Simulation summary

crystal; symmetry; case; method; remark; E_vac − EF [eV]
MoVS3Se; -; I substituting for S (site 2 of 3) in a sheet, 16.7% I; r²SCAN+SOC; doubtful; 5.93
Fe4ZnGa; C2/m; (100) surface, 14.0 Å film; r2SCAN meta-GGA; -; 3.83
Sr6SiSn2(10-10); P-62m; film thickness 7.5 Å; DFT (PBEsol); -; 2.67
CaPd4Ga2Al(10-10); R-3m; film thickness 5.0 Å; AM05; -; 3.56
Ti3Te(111); Pm-3m; film thickness 11.8 Å; HSE06 hybrid DFT; -; 3.86
HfWN(11-20); P3m1; film thickness 7.8 Å; DFT (PBEsol); -; 3.47
Cs2Pt3Te4; Fmmm; (110) surface, 6.0 Å film; SOGGA; -; 3.18
Pt8Sb(110); I4/mmm; film thickness 11.9 Å; DFT (PBEsol); -; 5.65